crystal & symmetry & method & result \\
\hline
Ba₂CaUO₆ & P2₁/c, monoclinic & r2SCAN meta-GGA & rms displacement along one axis at 0 K (Ba) 0.039 Å; rms displacement along one axis at 0 K (Ca) 0.044 Å; rms displacement along one axis at 0 K (U) 0.025 Å; rms displacement along one axis at 0 K (O) 0.066 Å \\
Ti₃Rh₅ & Pbam, orthorhombic & r2SCAN meta-GGA & rms displacement along one axis at 0 K (Ti) 0.042 Å; rms displacement along one axis at 0 K (Rh) 0.035 Å \\
BaMn3(P2O7)2 & P21/c & r2SCAN+U & rms displacement along one axis at 0 K (Ba) 0.039 Å; rms displacement along one axis at 0 K (Mn) 0.045 Å; rms displacement along one axis at 0 K (P) 0.041 Å; rms displacement along one axis at 0 K (O) 0.059 Å \\
NaCu₂O₂ & Pnma, orthorhombic & r2SCAN meta-GGA & rms displacement along one axis at 0 K (Na) 0.061 Å; rms displacement along one axis at 0 K (Cu) 0.045 Å; rms displacement along one axis at 0 K (O) 0.056 Å \\
CuZnCr₄S₈ & F-43m, cubic & r2SCAN meta-GGA & rms displacement along one axis at 0 K (Cu) 0.046 Å; rms displacement along one axis at 0 K (Zn) 0.045 Å; rms displacement along one axis at 0 K (Cr) 0.043 Å; rms displacement along one axis at 0 K (S) 0.048 Å \\
Dy₂O₂(SO₄) & C2/c, monoclinic & r2SCAN meta-GGA & rms displacement along one axis at 0 K (Dy) 0.030 Å; rms displacement along one axis at 0 K (S) 0.039 Å; rms displacement along one axis at 0 K (O) 0.057 Å \\
Sr₃LaMnCrO₈ & Amm2, orthorhombic & r2SCAN+U & rms displacement along one axis at 0 K (Sr) 0.037 Å; rms displacement along one axis at 0 K (La) 0.033 Å; rms displacement along one axis at 0 K (Mn) 0.034 Å; rms displacement along one axis at 0 K (Cr) 0.035 Å; rms displacement along one axis at 0 K (O) 0.058 Å \\
Ba₂CaFeO₆ & Fm-3m, cubic & r2SCAN+U & rms displacement along one axis at 0 K (Ba) 0.038 Å; rms displacement along one axis at 0 K (Ca) 0.043 Å; rms displacement along one axis at 0 K (Fe) 0.037 Å; rms displacement along one axis at 0 K (O) 0.062 Å \\
Cu₂GaBS₄ & I-4, tetragonal & r2SCAN meta-GGA & rms displacement along one axis at 0 K (Cu) 0.050 Å; rms displacement along one axis at 0 K (Ga) 0.041 Å; rms displacement along one axis at 0 K (B) 0.058 Å; rms displacement along one axis at 0 K (S) 0.046 Å \\
ScAgGe & P-62m, hexagonal & r2SCAN meta-GGA & rms displacement along one axis at 0 K (Sc) 0.047 Å; rms displacement along one axis at 0 K (Ag) 0.040 Å; rms displacement along one axis at 0 K (Ge) 0.040 Å \\
TiFeP & Pnma & r2SCAN meta-GGA & rms displacement along one axis at 0 K (Ti) 0.040 Å; rms displacement along one axis at 0 K (Fe) 0.040 Å; rms displacement along one axis at 0 K (P) 0.043 Å \\
BaCoOS & Cmcm, orthorhombic & r2SCAN meta-GGA & rms displacement along one axis at 0 K (Ba) 0.038 Å; rms displacement along one axis at 0 K (Co) 0.043 Å; rms displacement along one axis at 0 K (O) 0.067 Å; rms displacement along one axis at 0 K (S) 0.052 Å \\
KMgSb & P4/nmm & r2SCAN+rVV10 & rms displacement along one axis at 0 K (K) 0.066 Å; rms displacement along one axis at 0 K (Mg) 0.061 Å; rms displacement along one axis at 0 K (Sb) 0.041 Å \\
MnAlO3 & P-1 & r2SCAN+U & rms displacement along one axis at 0 K (Mn) 0.037 Å; rms displacement along one axis at 0 K (Al) 0.042 Å; rms displacement along one axis at 0 K (O) 0.050 Å \\
AgInGeTe₄ & I-4, tetragonal & r2SCAN+rVV10 & rms displacement along one axis at 0 K (Ag) 0.051 Å; rms displacement along one axis at 0 K (In) 0.044 Å; rms displacement along one axis at 0 K (Ge) 0.044 Å; rms displacement along one axis at 0 K (Te) 0.042 Å \\
LaYO₂(CN₂) & P3m1, trigonal & r2SCAN meta-GGA & rms displacement along one axis at 0 K (La) 0.032 Å; rms displacement along one axis at 0 K (Y) 0.036 Å; rms displacement along one axis at 0 K (C) 0.059 Å; rms displacement along one axis at 0 K (O) 0.056 Å; rms displacement along one axis at 0 K (N) 0.067 Å \\